{"compound": "GaMo2C MAX phase", "space_group": "P6_3/mmc, No. 194", "system": "neutral molybdenum-site vacancy (V_Mo), 32-atom cell", "method": "GGA-PBEsol", "D(E) averaged from about 0.4 eV below to about 0.4 eV above EF [states/eV per atom]": 0.537}
{"compound": "MoSi2C3", "space_group": "P3m1, No. 156", "system": "neutral silicon-site vacancy (V_Si) (site 4 of 4), 48-atom cell", "method": "LDA", "D(E) averaged from about 0.4 eV below to about 0.4 eV above EF [states/eV per atom]": 0.315}
{"compound": "Ni4Pt2RuCoSi8", "space_group": "Cm, No. 8", "method": "LDA", "D(E) averaged from about 0.4 eV below to about 0.4 eV above EF [states/eV per atom]": 0.346}
{"compound": "β-titanium trichloride", "system": "ruthenium-on-titanium substitution (Ru_Ti), 1 in 6", "method": "rev-vdW-DF2", "remark": "doubtful", "D(E) averaged from about 0.4 eV below to about 0.4 eV above EF [states/eV per atom]": 0.511}
{"compound": "orthorhombic platinum silicide", "system": "antimony-on-silicon substitution (Sb_Si), 25% Sb", "method": "revTPSS", "D(E) averaged from about 0.4 eV below to about 0.4 eV above EF [states/eV per atom]": 0.301}
{"compound": "Hg2SnCdTe2S2", "space_group": "P4/mmm, No. 123", "method": "r²SCAN", "D(E) averaged from about 0.4 eV below to about 0.4 eV above EF [states/eV per atom]": 0.246}
{"compound": "Sn2HgAg5", "space_group": "Pm, No. 6", "system": "arsenic-on-tin substitution (As_Sn) (site 1 of 2), 1 in 8", "method": "LDA", "D(E) averaged from about 0.4 eV below to about 0.4 eV above EF [states/eV per atom]": 0.279}
{"compound": "1T-titanium disulfide", "system": "antimony-on-sulfur substitution (Sb_S), under +1.5% of biaxial strain in the (0001) plane, 1 in 18", "method": "GFN1-xTB (tight binding)", "remark": "doubtful: it relaxed to a cell whose proportions differ from the given one's by over 8%", "D(E) averaged from about 0.4 eV below to about 0.4 eV above EF [states/eV per atom]": 0.767}
{"compound": "Al5InAs6", "space_group": "P-3m1, No. 164", "method": "GGA-PBE", "D(E) averaged from about 0.4 eV below to about 0.4 eV above EF [states/eV per atom]": 0.301}
{"compound": "BiSn3Ni3", "space_group": "Cm, No. 8", "system": "copper-on-nickel substitution (Cu_Ni) (next to 1 Bi, 3 Ni and 6 Sn), 6.67% Cu", "method": "r²SCAN", "D(E) averaged from about 0.4 eV below to about 0.4 eV above EF [states/eV per atom]": 0.415}
{"compound": "ReMo2TiS8", "space_group": "Pmm2, No. 25", "system": "neutral sulfur-site vacancy (V_S) (next to 1 Mo and 2 Ti), 24-atom cell", "method": "PBE+D3(BJ)", "D(E) averaged from about 0.4 eV below to about 0.4 eV above EF [states/eV per atom]": 0.378}
{"compound": "NiAs-type NiBi", "space_group": "P63/mmc", "system": "neutral Bi-on-Ni antisite, 32-atom cell", "method": "GGA-PBEsol", "D(E) averaged from about 0.4 eV below to about 0.4 eV above EF [states/eV per atom]": 0.582}
{"compound": "FeCoPt6Ni4", "space_group": "I4/mmm", "method": "GGA-PBEsol", "D(E) averaged from about 0.4 eV below to about 0.4 eV above EF [states/eV per atom]": 1.257, "spin polarization P close to the Fermi level [%]": -34.58, "highest spin magnetic moment among all atomic sites [μ_B]": 2.952, "formation energy referenced to the P4/mmm phases of CoPt3Ni2 and FePt3Ni2 [meV per atom]": -7.935}
{"compound": "TaTi2ZrSi8", "space_group": "Pmm2, No. 25", "system": "antimony-on-silicon substitution (Sb_Si) (site 4 of 8), 12.5% Sb", "method": "rVV10", "D(E) averaged from about 0.4 eV below to about 0.4 eV above EF [states/eV per atom]": 0.479}
{"compound": "ordered Sn0.5Si1.5GeC", "space_group": "P3m1, No. 156", "system": "antimony-on-tin substitution (Sb_Sn), 1 in 4", "method": "r²SCAN", "D(E) averaged from about 0.4 eV below to about 0.4 eV above EF [states/eV per atom]": 0.141}
{"compound": "TaTiP2", "space_group": "P4/mmm", "method": "LDA", "D(E) averaged from about 0.4 eV below to about 0.4 eV above EF [states/eV per atom]": 0.609}
{"compound": "hcp Li", "space_group": "P63/mmc", "system": "Cd substituting for Li, 1 in 48", "method": "GGA-PBEsol", "D(E) averaged from about 0.4 eV below to about 0.4 eV above EF [states/eV per atom]": 0.459}
{"compound": "Ti4Zr4N5", "space_group": "P-4m2, No. 115", "system": "vanadium-on-titanium substitution (site 1 of 2), 1 in 8", "method": "GGA-PBEsol", "D(E) averaged from about 0.4 eV below to about 0.4 eV above EF [states/eV per atom]": 0.593, "spin polarization P close to the Fermi level [%]": 0.41, "net magnetic moment of the simulation cell (spin only) [μ_B]": 0.738, "highest spin magnetic moment among all atomic sites [μ_B]": 0.595}
{"compound": "Ni3W4", "space_group": "Fmm2, No. 42", "system": "manganese-on-tungsten substitution (Mn_W) (site 4 of 4), 6.25% Mn", "method": "vdW-DF-cx", "D(E) averaged from about 0.4 eV below to about 0.4 eV above EF [states/eV per atom]": 0.868, "spin polarization P close to the Fermi level [%]": 2.66, "net magnetic moment of the simulation cell (spin only) [μ_B]": 2.212, "highest spin magnetic moment among all atomic sites [μ_B]": 2.262}
{"compound": "Sn2Ge3Si7", "space_group": "P3m1, No. 156", "method": "GGA-PBEsol", "D(E) averaged from about 0.4 eV below to about 0.4 eV above EF [states/eV per atom]": 0.129}
{"compound": "Ag", "space_group": "Fm-3m", "method": "GGA-PBE", "D(E) averaged from about 0.4 eV below to about 0.4 eV above EF [states/eV per atom]": 0.301, "orientationally averaged unscreened plasma frequency [eV]": 8.981, "direction-averaged resistivity scaling figure of merit (ρ0λ) [10⁻¹⁶ Ω m²]": 8.695, "measured": "plasma energy = 9.02 eV (Drude fit to optical data)"}
{"compound": "NbTiSi4", "space_group": "F222, No. 22", "system": "zirconium-on-niobium substitution (Zr_Nb), 1 in 6", "method": "GGA-PBEsol", "D(E) averaged from about 0.4 eV below to about 0.4 eV above EF [states/eV per atom]": 0.270}
{"compound": "VTiO4", "space_group": "Cmmm, No. 65", "method": "GGA-PBE", "D(E) averaged from about 0.4 eV below to about 0.4 eV above EF [states/eV per atom]": 0.432, "spin polarization P close to the Fermi level [%]": 92.91, "highest spin magnetic moment among all atomic sites [μ_B]": 0.952}
{"compound": "Mn5CaS6", "space_group": "C2/m, No. 12", "method": "LDA", "remark": "not the ground state", "D(E) averaged from about 0.4 eV below to about 0.4 eV above EF [states/eV per atom]": 0.473, "spin polarization P close to the Fermi level [%]": 3.20, "highest spin magnetic moment among all atomic sites [μ_B]": 4.269}